ruthenium (0001) surface with an ordered (2×2) oxygen adlayer in hcp hollows at 1/4 monolayer coverage, reaction Ru(tmm)(CO)3 → Ru(tmm)(CO)2* + CO* (Ru(tmm)(CO)3 = tricarbonyl(trimethylenemethane)ruthenium), 1.01 nm² surface unit cell, gas-phase pressure of 10 Pa | transition-state theory on rev-vdW-DF2//r²SCAN+rVV10 (remark: this method missed its lab check on sticking probabilities; the product can fall back, so it assumes a further step that takes 1 s) | log10 of the site-normalized net reaction rate in s⁻¹ at 150 °C, with competing channels neglected 1.7 | log10 of the site-normalized net reaction rate in s⁻¹ at 250 °C, with competing channels neglected 1.6 | log10 of the site-normalized net reaction rate in s⁻¹ at 350 °C, with competing channels neglected 1.4 | log10 of the site-normalized net reaction rate in s⁻¹ at 450 °C, with competing channels neglected 1.4